F⁻ attack on a Sn(OH)3-OSn(OH)3 cluster representing SnO2 with Sn–O bond rupture in aqueous medium, 4 additional explicit water molecules, 1 M etchant, pathway in which the metal first binds the incoming group by ωB97M-V/SMD//B3LYP-D4 (remark: this method missed its lab check; includes the metal's uptake of water; the metal may hold too few waters; forms with a further bridge, which can be much lower, were left out) → ΔE‡_el (separated reactants → TS1, Sn-F bond formation) -154.6 kJ/mol, Eel(intermediate) − Eel(separated reactants) with the bond intact and a new non-H2O ligand on the metal -219.2 kJ/mol, electronic energy of TS2 (Sn-O bond cleavage) relative to the separated reactants -166.2 kJ/mol
H/Si(100)-(2×1) at 1 ML coverage (one H on each dimerized Si), band of the symmetric C-H stretch of CH3 bonded to C (one mode per cell) at the reacting site after the step Si-H* + Ru(EtCp)(dmpd) → Si-Ru(EtCp)* + Hdmpd (dmpd = 2,4-dimethylpentadienyl), cell covering 1.2 square nanometres by PBEsol (remark: not checked against measurements; the product may have lower forms; rough, from few k-points) → total in-plane IR intensity per cell (both components added) 32 km/mol
the reaction Zr(CH3C(CH2)CH3)Cp2Cl* → ZrCp2Cl* + CH3C(CH2)CH3* on Al-terminated D023-ZrAl3(110) by RPBE//rev-vdW-DF2 (remark: no saddle was found on the path) → maximum energy along the proposed reaction path, relative to the adsorbed reactant 0.57 eV
Zn-W co-doped m-Hf0.5Zr0.5O2 (P21/c), 6.25 cat% Zn and 6.25 cat% W, σ = 0, single SQS configuration, Hf14Zr14Zn2W2O64 by PBEsol (remark: not checked against measurements) → minimum pseudocubic lattice parameter 5.100 angstrom, median of the three pseudocubic lattice parameters 5.174 angstrom, length of the longest pseudocubic cell edge 5.268 angstrom
HfZrO4 in Pc, Ta on Hf's site next to interstitial O, an ordered alloy, in its lowest form at each charge by DD-r²SCAN (remark: not checked against measurements) → relaxation volume of the defect with charge -2, electron chemical potential at the VBM 5.8 Å^3, relaxation volume ΔV_rel of the -2 charge state, Fermi energy at the conduction band edge 1.5 Å^3
H-decorated O vacancy close to the interface of SiO2 on Si(001), 0.3 Å on the silicon side of interface no. 1 by r²SCAN (remark: one site in one model; its depth differs with its charge; not checked against measurements) → energy required to remove the H atom to a free neutral atom at fixed defect charge 0 1.35 eV, hydrogen binding energy referenced to the free atom for a Fermi level at the silicon conduction band edge (positive when bound) 1.35 eV
titanium monocarbide in Fm-3m, #225, diffusion of interstitial helium, in its stable configuration He displaces C and occupies its site, at the highest-energy transition state for 3D diffusion, He coordinated by 2 Ti and 2 C by r²SCAN → d_min(He-Ti) 1.71 angstrom, d_min(He-C) 1.79 angstrom, He offset from the nearest ideal C position 1.53 angstrom, jump length of He 2.15 angstrom
bare (110)-oriented molybdenum surface, C atom (in C8H21N2Si; bonded to N and 3 C; one of 2 alike) of reacted SiH2(NHtBu)2 (split into C8H21N2Si (on Mo) and H (on Mo)), θ = 0.65 nm⁻² by RPBE ΔSCF on r²SCAN+rVV10 geometries (remark: not checked against measurements; other products may be lower) → core-level C 1s binding-energy shift (relative to C bonded to N and 3 C in gaseous SiH2(NHtBu)2, after adding the adsorbate-free surface's work function) -0.57 eV
isolated Mn adatom on Cu(111) at an A step (square microfacet) by RPBE (remark: the same calculation in r2SCAN+rVV10 missed its lab check on barriers) → migration barrier on the upper terrace, by hopping 0.030 eV, diffusion barrier for hopping along the lower step edge 0.240 eV, activation energy for hopping down over the step edge, starting at the upper edge 0.478 eV, ESB for a descending hop (descent transition state relative to terrace transition state) 0.459 eV, step-down diffusion barrier via atomic exchange, relative to the upper-edge site 0.309 eV, Ehrlich–Schwoebel barrier for exchange (step-descent saddle energy minus terrace saddle energy) 0.290 eV
reaction Rh(MeCp)(chd)* → Rh(cyclo[C(CH2)CHCHCHCH])(chd)* + H* on Rh(100), chd: 1,3-cyclohexadiene by rev-vdW-DF2 (remark: this method puts whole depositions too far uphill; an adsorbed state has a lower form, perhaps behind a barrier; an adsorbate's ring lies on the surface, and has nearly left its metal) → ΔE_rxn (species adsorbed separately) -3.13 eV
Cl/In0.5Ga0.5As(110) with 1.4 Cl atoms nm⁻² adsorbed on the originally clean surface, reaction 1/2 Cl2(g) → Cl(surface), simulation cell with a 1.46 nm² cross-section parallel to the surface by RPBE//r²SCAN+rVV10 (remark: r2SCAN+rVV10 missed its lab check on metals; a rebuilt layer, which a real surface needn't reach; the alloy is an ordered stand-in) → coverage-averaged reaction energy, 0 → this coverage -1.49 eV
non-crystalline InGaZnO4 formed by cooling at 3 kelvin per picosecond, In atom (neighbours O at 2.17, 2.17, 2.20, 2.23 and 2.34 Å; H at 1.93 Å; nearest metal Ga at 3.05 Å; 1.93 Å from the defect) at an O vacancy holding two H (charge +2; as one H on metal and a hydroxyl; the missing O was bonded to 2 In and 2 Zn; nearest metals In at 2.1 Å, In at 2.1 Å, Zn at 2.2 Å, Zn at 2.5 Å and Ga at 3.4 Å) by HSE06 on r²SCAN geometries (remark: such values missed their lab check, which had only other elements; a learned potential made the glass) → C_Q (e²qQ/h) of ¹¹⁵In 282 MHz, ηQ 0.04
diamond-cubic Ge in Fd-3m, interstitial B, charge -1, no free-carrier scattering, 1e20 defects/cm³ by HSE06 (partly with r²SCAN force constants) + T-matrix and Boltzmann transport (remark: the same calculation in r2SCAN missed its lab check on dopants that give free carriers; rough, as its electronic state depends on the k-points) → LTC at 300 K with the defect modelled as massless and altering only the interatomic force constants 31.3 W/(m K)
hydroxylated monoclinic ZrO2(-111), with 4.5 bridging OH per nm², C atom (in C10H31N5Ta; bonded to 3 H and N; one of 10 alike) of reacted Ta(NMe2)5 (turned into C10H31N5Ta (with H from the slab, on O)), coverage 0.75 per nm² by HSE06 ΔSCF on r²SCAN+rVV10 geometries (remark: not checked against measurements; other products may be lower) → C 1s CLS relative to the C bound to 3 H and N in gas-phase PDMAT -0.24 eV
Ge dangling bond (backed by three Ge) with added SH near the HfO2/Ge(001) interface, 0.6 Å deep in Ge, interface 2, bottom Ge(001)/HfO2 interface by HSE06 (remark: one site in one model; the site was built around H, so may be tight; a lower structure may be missing; the passivant also bonds to other atoms; includes a wider rearrangement of the stack; a nearby site is lower; a lower state of another sort isn't counted; its depth differs with its charge; not checked against measurements) → SH-radical binding energy (bound if >0), q = 0 before and after binding 3.09 eV, Eb (positive = bound) vs. free SH radical, EF = E_VBM of Ge 3.05 eV, SH-radical binding energy, positive if bound, Fermi level at the gap center of Ge 2.72 eV, binding energy (positive if bound) relative to a free SH radical, Fermi level at the CBM of Ge 2.39 eV
clean GaP(110), etch step CCl4(g) → CCl3 (near the surface, with no covalent bond to it) + Cl (on 1 Ga) (CCl4 breaking its C-Cl bond), simulation cell with a 1.25 nm² cross-section parallel to the surface by rev-vdW-DF2//r²SCAN+rVV10 (remark: not checked against measurements) → energy barrier from the adsorbed state 0.44 eV, ETS relative to the separated reactants 0.02 eV, energy barrier for the back reaction 0.03 eV, overall energy barrier (largest energy rise from any state to any later state) 0.44 eV